First-principles data

Q: What does r2SCAN meta-GGA give for CaRhIrP2 (P3_221, trigonal)?
A: The average volume of calcium atoms by Bader partitioning is 13.6 Å3, the average volume of rhodium atoms by Bader partitioning is 18.1 Å3, the average volume of iridium atoms by Bader partitioning is 22.9 Å3 and the average volume of phosphorus atoms by Bader partitioning is 17.0 Å3.

Q: What does r2SCAN+rVV10 give for Y6BiAs2Se3 (C2/m, monoclinic)?
A: The average volume of yttrium atoms by Bader partitioning is 16.1 Å3, the average volume of bismuth atoms by Bader partitioning is 39.6 Å3, the average volume of arsenic atoms by Bader partitioning is 33.6 Å3 and the average volume of selenium atoms by Bader partitioning is 32.9 Å3.

Task: estimate the r2SCAN+rVV10 result for C21H13BF2N2S (P-1).
Answer: average volume of carbon atoms by Bader partitioning 10.5 Å3, average volume of hydrogen atoms by Bader partitioning 6.6 Å3, average volume of boron atoms by Bader partitioning 1.2 Å3, average volume of nitrogen atoms by Bader partitioning 12.1 Å3, average volume of sulfur atoms by Bader partitioning 26.2 Å3 and average volume of fluorine atoms by Bader partitioning 16.3 Å3

Q: What does r2SCAN meta-GGA give for Co3Ga2Ge (Cmmm, orthorhombic)?
A: The average volume of cobalt atoms by Bader partitioning is 11.6 Å3, the average volume of gallium atoms by Bader partitioning is 11.4 Å3 and the average volume of germanium atoms by Bader partitioning is 12.7 Å3.

Q: What does r2SCAN meta-GGA give for LaRh6As4 (P-6m2, hexagonal)?
A: The average volume of lanthanum atoms by Bader partitioning is 19.3 Å3, the average volume of rhodium atoms by Bader partitioning is 15.9 Å3 and the average volume of arsenic atoms by Bader partitioning is 15.1 Å3.

Q: What does r2SCAN meta-GGA give for Fr2SrTa2O7 (I4/mmm, tetragonal)?
A: The average volume of francium atoms by Bader partitioning is 36.5 Å3, the average volume of strontium atoms by Bader partitioning is 15.8 Å3, the average volume of tantalum atoms by Bader partitioning is 9.1 Å3 and the average volume of oxygen atoms by Bader partitioning is 14.0 Å3.

Task: estimate the r2SCAN+rVV10 result for Ga2TeSeS (Cc, monoclinic).
Answer: average volume of gallium atoms by Bader partitioning 14.9 Å3, average volume of tellurium atoms by Bader partitioning 39.3 Å3, average volume of selenium atoms by Bader partitioning 32.0 Å3 and average volume of sulfur atoms by Bader partitioning 28.0 Å3

Task: estimate the r2SCAN+rVV10 result for CsAcMnTe3 (P2_1/m, monoclinic).
Answer: average volume of cesium atoms by Bader partitioning 40.3 Å3, average volume of manganese atoms by Bader partitioning 16.7 Å3, average volume of actinium atoms by Bader partitioning 27.4 Å3 and average volume of tellurium atoms by Bader partitioning 52.6 Å3

Q: What does r2SCAN meta-GGA give for Li2AcInS4 (I-42m, tetragonal)?
A: The average volume of lithium atoms by Bader partitioning is 3.9 Å3, the average volume of indium atoms by Bader partitioning is 16.8 Å3, the average volume of actinium atoms by Bader partitioning is 24.9 Å3 and the average volume of sulfur atoms by Bader partitioning is 32.2 Å3.

Task: estimate the r2SCAN meta-GGA result for Sc2AgAl3 (P-6m2, hexagonal).
Answer: average volume of scandium atoms by Bader partitioning 12.1 Å3, average volume of silver atoms by Bader partitioning 27.6 Å3 and average volume of aluminum atoms by Bader partitioning 19.6 Å3

Q: What does r2SCAN meta-GGA give for Hf2Zr7Rh2 (C2/m, monoclinic)?
A: The average volume of hafnium atoms by Bader partitioning is 17.2 Å3, the average volume of zirconium atoms by Bader partitioning is 22.2 Å3 and the average volume of rhodium atoms by Bader partitioning is 23.5 Å3.

Task: estimate the r2SCAN meta-GGA result for Co2Ta9S6 (P-62m, hexagonal).
Answer: average volume of cobalt atoms by Bader partitioning 15.1 Å3, average volume of tantalum atoms by Bader partitioning 14.7 Å3 and average volume of sulfur atoms by Bader partitioning 22.1 Å3

Q: What does r2SCAN meta-GGA give for TiV2Ru3 (P4/mmm, tetragonal)?
A: The average volume of titanium atoms by Bader partitioning is 8.9 Å3, the average volume of vanadium atoms by Bader partitioning is 9.4 Å3 and the average volume of ruthenium atoms by Bader partitioning is 18.2 Å3.

Q: What does r2SCAN meta-GGA give for Fe2CoSnC (Cmmm)?
A: The average volume of iron atoms by Bader partitioning is 10.5 Å3, the average volume of cobalt atoms by Bader partitioning is 11.1 Å3, the average volume of tin atoms by Bader partitioning is 17.8 Å3 and the average volume of carbon atoms by Bader partitioning is 8.9 Å3.

Q: What does r2SCAN meta-GGA give for TiVN (P2_1/c, monoclinic)?
A: The average volume of titanium atoms by Bader partitioning is 11.0 Å3, the average volume of vanadium atoms by Bader partitioning is 12.1 Å3 and the average volume of nitrogen atoms by Bader partitioning is 10.5 Å3.

Task: estimate the r2SCAN meta-GGA result for TlIn5S7 (P21/m).
Answer: average volume of thallium atoms by Bader partitioning 28.2 Å3, average volume of indium atoms by Bader partitioning 17.6 Å3 and average volume of sulfur atoms by Bader partitioning 27.3 Å3

Q: What does r2SCAN meta-GGA give for SrNp2N4 (Cmcm, orthorhombic)?
A: The average volume of strontium atoms by Bader partitioning is 16.6 Å3, the average volume of neptunium atoms by Bader partitioning is 16.5 Å3 and the average volume of nitrogen atoms by Bader partitioning is 14.5 Å3.

Task: estimate the r2SCAN+rVV10 result for potassium tetrachlorogallate (KGaCl4) (Pnna, orthorhombic).
Answer: average volume of potassium atoms by Bader partitioning 20.8 Å3, average volume of gallium atoms by Bader partitioning 10.7 Å3 and average volume of chlorine atoms by Bader partitioning 33.4 Å3

Task: estimate the r2SCAN meta-GGA result for SrReO4Cl (C2/m, monoclinic).
Answer: average volume of strontium atoms by Bader partitioning 17.5 Å3, average volume of rhenium atoms by Bader partitioning 11.8 Å3, average volume of oxygen atoms by Bader partitioning 18.2 Å3 and average volume of chlorine atoms by Bader partitioning 36.0 Å3

Q: What does r2SCAN+rVV10 give for InTa4Te6Se2 (Imm2, orthorhombic)?
A: The average volume of indium atoms by Bader partitioning is 22.7 Å3, the average volume of tantalum atoms by Bader partitioning is 16.0 Å3, the average volume of tellurium atoms by Bader partitioning is 33.7 Å3 and the average volume of selenium atoms by Bader partitioning is 29.1 Å3.

Task: estimate the r2SCAN meta-GGA result for MgPtAl5 (P4/mmm).
Answer: average volume of magnesium atoms by Bader partitioning 5.9 Å3, average volume of platinum atoms by Bader partitioning 39.2 Å3 and average volume of aluminum atoms by Bader partitioning 15.1 Å3

Q: What does r2SCAN+U give for CuMgMn4O8 (P1, triclinic)?
A: The average volume of copper atoms by Bader partitioning is 9.1 Å3, the average volume of magnesium atoms by Bader partitioning is 5.4 Å3, the average volume of manganese atoms by Bader partitioning is 8.6 Å3 and the average volume of oxygen atoms by Bader partitioning is 12.8 Å3.

Task: estimate the r2SCAN+U result for Ca2ScMoO6 (P2_1/c, monoclinic).
Answer: average volume of calcium atoms by Bader partitioning 11.6 Å3, average volume of scandium atoms by Bader partitioning 8.2 Å3, average volume of molybdenum atoms by Bader partitioning 9.2 Å3 and average volume of oxygen atoms by Bader partitioning 13.3 Å3

Task: estimate the r2SCAN meta-GGA result for NiCo2IrSe8 (P2/m, monoclinic).
Answer: average volume of nickel atoms by Bader partitioning 11.4 Å3, average volume of cobalt atoms by Bader partitioning 11.3 Å3, average volume of iridium atoms by Bader partitioning 17.5 Å3 and average volume of selenium atoms by Bader partitioning 21.0 Å3

Q: What does r2SCAN meta-GGA give for Sc3ZrC2Se2 (P3m1, trigonal)?
A: The average volume of scandium atoms by Bader partitioning is 10.1 Å3, the average volume of zirconium atoms by Bader partitioning is 12.9 Å3, the average volume of carbon atoms by Bader partitioning is 18.1 Å3 and the average volume of selenium atoms by Bader partitioning is 25.8 Å3.

Task: estimate the r2SCAN meta-GGA result for V5MoRu2 (I4/mmm).
Answer: average volume of vanadium atoms by Bader partitioning 10.6 Å3, average volume of molybdenum atoms by Bader partitioning 17.0 Å3 and average volume of ruthenium atoms by Bader partitioning 18.9 Å3

Task: estimate the r2SCAN meta-GGA result for SrZn2Si2 (I4/mmm, tetragonal).
Answer: average volume of strontium atoms by Bader partitioning 18.0 Å3, average volume of zinc atoms by Bader partitioning 16.2 Å3 and average volume of silicon atoms by Bader partitioning 22.3 Å3

Task: estimate the r2SCAN+U result for Ca2Fe3O8 (P-1, triclinic).
Answer: average volume of calcium atoms by Bader partitioning 12.2 Å3, average volume of iron atoms by Bader partitioning 7.0 Å3 and average volume of oxygen atoms by Bader partitioning 13.6 Å3

Task: estimate the r2SCAN meta-GGA result for Sc4RhAgGa2 (R-3m, rhombohedral).
Answer: average volume of scandium atoms by Bader partitioning 11.5 Å3, average volume of rhodium atoms by Bader partitioning 27.6 Å3, average volume of silver atoms by Bader partitioning 25.3 Å3 and average volume of gallium atoms by Bader partitioning 24.6 Å3

Q: What does r2SCAN+rVV10 give for Y2SnP (R-3m)?
A: The average volume of yttrium atoms by Bader partitioning is 16.3 Å3, the average volume of tin atoms by Bader partitioning is 39.9 Å3 and the average volume of phosphorus atoms by Bader partitioning is 30.3 Å3.

Q: What does r2SCAN meta-GGA give for Ni7GaBi2As2 (I4/mmm, tetragonal)?
A: The average volume of nickel atoms by Bader partitioning is 12.5 Å3, the average volume of gallium atoms by Bader partitioning is 11.5 Å3, the average volume of bismuth atoms by Bader partitioning is 24.3 Å3 and the average volume of arsenic atoms by Bader partitioning is 20.6 Å3.

Q: What does r2SCAN+rVV10 give for anti-CdCl2-type cesium oxide?
A: The average volume of cesium atoms by Bader partitioning is 38.8 Å3 and the average volume of oxygen atoms by Bader partitioning is 18.1 Å3.